| crystal | symmetry | case | functional | remark | result |
|---|---|---|---|---|---|
| silicon (Si) | - | complex formed by a platinum substitutional and oxygen in an interstitial position (Pt<sub>Si</sub>–O<sub>i</sub>), charge -1, Cs symmetry, local vibrational mode: the 2nd highest of 2, mostly of atoms other than the defect's O | RPBE at r2SCAN's lattice | - | harmonic wavenumber (64-site cell, one k-point) 565 cm-1 |
| alpha-quartz SiO2 | P3221 | N on O's site next to Zr on Si's site, charge +2, C1 symmetry, local vibrational mode: the only one, mainly a stretch of O-N | PBEsol at r2SCAN's lattice | its lab check passed, but had no case like this; may lie within the host's longitudinal optical band | harmonic wavenumber 1296 cm-1 |
| hydroxylated (-111) surface of monoclinic HfO<sub>2</sub> with 2.3 terminal OH/nm² and 2.3 bridging OH/nm² | - | band of the torsion of CH3 bonded to N (mixed with the skeletal bend at Si bonded to two C, N and O; the higher in wavenumber of 2 such; one mode per cell) at the reacting site after the step O-H* + SiMe2(NMe2)2 → O-SiMe2(NMe2)* + HNMe2, 1.3 nm² cell | rev-vdW-DF2 | such values missed their lab check in r2SCAN+rVV10; the product may have lower forms | harmonic wavenumber 339 cm-1 |